DFT results

r2SCAN run on In2GeS4 (space group Pnma) finished: mean phonon frequency (In) = 116 cm-1, mean phonon frequency (Ge) = 126 cm-1, mean phonon frequency (S) = 234 cm-1
r2SCAN+rVV10 run on Ta2PdSe2S4 (space group C2/m) finished: mean phonon frequency (Pd) = 146 cm-1, mean phonon frequency (Ta) = 142 cm-1, mean phonon frequency (Se) = 168 cm-1, mean phonon frequency (S) = 286 cm-1
r2SCAN run on BaZrO3 (space group Imma) finished: mean phonon frequency (Ba) = 96 cm-1, mean phonon frequency (Zr) = 232 cm-1, mean phonon frequency (O) = 356 cm-1
r2SCAN+rVV10 run on CuSbTe2 (space group Pnma) finished: mean phonon frequency (Cu) = 129 cm-1, mean phonon frequency (Sb) = 94 cm-1, mean phonon frequency (Te) = 107 cm-1
r2SCAN+U run on Ca2HfWO6 (space group P21/c) finished: mean phonon frequency (Ca) = 207 cm-1, mean phonon frequency (Hf) = 166 cm-1, mean phonon frequency (W) = 180 cm-1, mean phonon frequency (O) = 416 cm-1
r2SCAN run on Ba3Bi2RuO9 (space group P-1) finished: mean phonon frequency (Ba) = 91 cm-1, mean phonon frequency (Bi) = 122 cm-1, mean phonon frequency (Ru) = 247 cm-1, mean phonon frequency (O) = 315 cm-1
r2SCAN run on Ba2IrO6 (space group P63mc) finished: mean phonon frequency (Ba) = 88 cm-1, mean phonon frequency (Ir) = 190 cm-1, mean phonon frequency (O) = 386 cm-1
r2SCAN run on Lu2MgS4 (space group Fd-3m) finished: mean phonon frequency (Lu) = 104 cm-1, mean phonon frequency (Mg) = 240 cm-1, mean phonon frequency (S) = 242 cm-1